Computed values

When moschelite (mercurous iodide) (at 2 GPa) is calculated with r2SCAN+D3(BJ), the directional harmonic mean hole mass ⟨1/mh*⟩⁻¹ is 0.410 mₑ.